First-principles data

Formula  Symmetry  Theory  C44 [GPa]  Poisson's ratio (Voigt–Reuss–Hill average)  Aggregate compressional wave velocity VP [km s⁻¹]  Shear sound speed (polycrystalline) [km s⁻¹]  Debye temperature from elastic constants [K]
BaW2O6  P-31m  PBEsol  28.81  0.391  4.102  1.737  235.6